{"compound": "TiSi2", "space_group": "Fddd", "system": "stoichiometric crystal, with a the shortest axis and c the longest", "method": "PBEsol + transition-state theory with r²SCAN vibrations", "remark": "the same calculation in r2SCAN missed its lab check on diffusion in compounds; leaves out a mechanism that could be faster; a lower path may exist", "Arrhenius activation energy at 300 °C of the net-transport (not tracer) diffusivity of Si (along b) [eV]": 2.83, "log10 of the net-transport (not tracer) diffusivity of Si in cm²/s at 100 °C (along b)": -39.1, "log10 of the net-transport (not tracer) diffusivity of Si in cm²/s at 300 °C (along b)": -25.8, "log10 of the net-transport (not tracer) diffusivity of Si in cm²/s at 400 °C (along b)": -22.1}
{"compound": "LaSi2", "space_group": "I41/amd", "system": "0.2 at.% excess La", "method": "r²SCAN + transition-state theory with r²SCAN vibrations", "remark": "this method missed its lab check on diffusion in compounds; leaves out a mechanism that could be faster; a lower path may exist", "Arrhenius activation energy at 300 °C of the net-transport (not tracer) diffusivity of Si (along c) [eV]": 0.65, "log10 of the net-transport (not tracer) diffusivity of Si in cm²/s at 100 °C (along c)": -12.6, "log10 of the net-transport (not tracer) diffusivity of Si in cm²/s at 300 °C (along c)": -9.6, "log10 of the net-transport (not tracer) diffusivity of Si in cm²/s at 400 °C (along c)": -8.7, "prefactor of the net-transport (not tracer) diffusivity of Si (along c) [cm²/s]": 0.0001, "activation volume of the net-transport (not tracer) diffusivity of Si (along c) [atomic volumes]": -0.16}
{"compound": "ScSi", "space_group": "Cmcm", "system": "stoichiometric crystal", "method": "RPBE + transition-state theory with r²SCAN vibrations", "remark": "the same calculation in r2SCAN missed its lab check on diffusion in compounds; a lower path may exist", "Arrhenius activation energy at 300 °C of the net-transport (not tracer) diffusivity of Si (along b) [eV]": 4.75, "log10 of the net-transport (not tracer) diffusivity of Si in cm²/s at 100 °C (along b)": -63.0, "log10 of the net-transport (not tracer) diffusivity of Si in cm²/s at 300 °C (along b)": -40.6, "log10 of the net-transport (not tracer) diffusivity of Si in cm²/s at 400 °C (along b)": -34.4}
{"compound": "Rh2Si", "space_group": "Pnma", "system": "0.2 at.% excess Rh", "method": "RPBE + transition-state theory with r²SCAN vibrations", "remark": "the same calculation in r2SCAN missed its lab check on diffusion in compounds; a lower path may exist", "Arrhenius activation energy at 300 °C of the net-transport (not tracer) diffusivity of Si (along a) [eV]": 2.85, "log10 of the net-transport (not tracer) diffusivity of Si in cm²/s at 100 °C (along a)": -40.9, "log10 of the net-transport (not tracer) diffusivity of Si in cm²/s at 300 °C (along a)": -27.6, "log10 of the net-transport (not tracer) diffusivity of Si in cm²/s at 400 °C (along a)": -23.9}
{"compound": "RhSi", "space_group": "Pnma", "system": "stoichiometric crystal", "method": "RPBE + transition-state theory with r²SCAN vibrations", "remark": "the same calculation in r2SCAN missed its lab check on diffusion in compounds; a lower path may exist", "Arrhenius activation energy at 300 °C of the net-transport (not tracer) diffusivity of Si (along a) [eV]": 3.53, "log10 of the net-transport (not tracer) diffusivity of Si in cm²/s at 100 °C (along a)": -48.2, "log10 of the net-transport (not tracer) diffusivity of Si in cm²/s at 300 °C (along a)": -31.6, "log10 of the net-transport (not tracer) diffusivity of Si in cm²/s at 400 °C (along a)": -27.0}
{"compound": "HfSi2", "space_group": "Cmcm", "system": "stoichiometric crystal", "method": "RPBE + transition-state theory with r²SCAN vibrations", "remark": "the same calculation in r2SCAN missed its lab check on diffusion in compounds; a lower path may exist", "Arrhenius activation energy at 300 °C of the net-transport (not tracer) diffusivity of Si (along a) [eV]": 1.93, "log10 of the net-transport (not tracer) diffusivity of Si in cm²/s at 100 °C (along a)": -27.6, "log10 of the net-transport (not tracer) diffusivity of Si in cm²/s at 300 °C (along a)": -18.5, "log10 of the net-transport (not tracer) diffusivity of Si in cm²/s at 400 °C (along a)": -16.0}
{"compound": "NbSi2", "space_group": "P6222", "system": "0.2 at.% excess Nb", "method": "r²SCAN + transition-state theory with r²SCAN vibrations", "remark": "this method missed its lab check on diffusion in compounds; a lower path may exist", "Arrhenius activation energy at 300 °C of the net-transport (not tracer) diffusivity of Si (in the basal plane) [eV]": 1.79, "log10 of the net-transport (not tracer) diffusivity of Si in cm²/s at 100 °C (in the basal plane)": -27.0, "log10 of the net-transport (not tracer) diffusivity of Si in cm²/s at 300 °C (in the basal plane)": -18.5, "log10 of the net-transport (not tracer) diffusivity of Si in cm²/s at 400 °C (in the basal plane)": -16.2, "prefactor of the net-transport (not tracer) diffusivity of Si (in the basal plane) [cm²/s]": 0.002, "activation volume of the net-transport (not tracer) diffusivity of Si (in the basal plane) [atomic volumes]": 0.76}
{"compound": "IrSi", "space_group": "Pnma", "system": "0.2 at.% excess Si", "method": "r²SCAN + transition-state theory with r²SCAN vibrations", "remark": "this method missed its lab check on diffusion in compounds; the perfect crystal would probably distort at 0 K; a lower path may exist; the crystal distorts easily, so it may depend on the cell; may not be converged with the cell's size", "Arrhenius activation energy at 300 °C of the net-transport (not tracer) diffusivity of Si (along a) [eV]": 2.69, "log10 of the net-transport (not tracer) diffusivity of Si in cm²/s at 100 °C (along a)": -38.1, "log10 of the net-transport (not tracer) diffusivity of Si in cm²/s at 300 °C (along a)": -25.4, "log10 of the net-transport (not tracer) diffusivity of Si in cm²/s at 400 °C (along a)": -21.9, "prefactor of the net-transport (not tracer) diffusivity of Si (along a) [cm²/s]": 0.02, "activation volume of the net-transport (not tracer) diffusivity of Si (along a) [atomic volumes]": 0.31}
{"compound": "NiSi", "space_group": "Pnma", "system": "0.2 at.% excess Ni", "method": "r²SCAN + transition-state theory with r²SCAN vibrations", "remark": "this method missed its lab check on diffusion in compounds; a lower path may exist", "Arrhenius activation energy at 300 °C of the net-transport (not tracer) diffusivity of Si (along c) [eV]": 2.05, "log10 of the net-transport (not tracer) diffusivity of Si in cm²/s at 100 °C (along c)": -29.9, "log10 of the net-transport (not tracer) diffusivity of Si in cm²/s at 300 °C (along c)": -20.2, "log10 of the net-transport (not tracer) diffusivity of Si in cm²/s at 400 °C (along c)": -17.5, "prefactor of the net-transport (not tracer) diffusivity of Si (along c) [cm²/s]": 0.006, "activation volume of the net-transport (not tracer) diffusivity of Si (along c) [atomic volumes]": 1.02}
{"compound": "HfSi", "space_group": "Pnma", "system": "stoichiometric crystal", "method": "PBEsol + transition-state theory with r²SCAN vibrations", "remark": "the same calculation in r2SCAN missed its lab check on diffusion in compounds; a lower path may exist", "Arrhenius activation energy at 300 °C of the net-transport (not tracer) diffusivity of Si (along b) [eV]": 3.21, "log10 of the net-transport (not tracer) diffusivity of Si in cm²/s at 100 °C (along b)": -45.0, "log10 of the net-transport (not tracer) diffusivity of Si in cm²/s at 300 °C (along b)": -29.9, "log10 of the net-transport (not tracer) diffusivity of Si in cm²/s at 400 °C (along b)": -25.7}
{"compound": "TiSi", "space_group": "Pnma", "system": "stoichiometric crystal", "method": "PBEsol + transition-state theory with r²SCAN vibrations", "remark": "the same calculation in r2SCAN missed its lab check on diffusion in compounds; leaves out a mechanism that could be faster; a lower path may exist", "Arrhenius activation energy at 300 °C of the net-transport (not tracer) diffusivity of Si (along b) [eV]": 3.06, "log10 of the net-transport (not tracer) diffusivity of Si in cm²/s at 100 °C (along b)": -42.7, "log10 of the net-transport (not tracer) diffusivity of Si in cm²/s at 300 °C (along b)": -28.3, "log10 of the net-transport (not tracer) diffusivity of Si in cm²/s at 400 °C (along b)": -24.3}
{"compound": "Ru2Si", "space_group": "Pnma", "system": "stoichiometric crystal", "method": "PBEsol + transition-state theory with r²SCAN vibrations", "remark": "the same calculation in r2SCAN missed its lab check on diffusion in compounds; a lower path may exist", "Arrhenius activation energy at 300 °C of the net-transport (not tracer) diffusivity of Si (along a) [eV]": 4.10, "log10 of the net-transport (not tracer) diffusivity of Si in cm²/s at 100 °C (along a)": -54.8, "log10 of the net-transport (not tracer) diffusivity of Si in cm²/s at 300 °C (along a)": -35.5, "log10 of the net-transport (not tracer) diffusivity of Si in cm²/s at 400 °C (along a)": -30.1}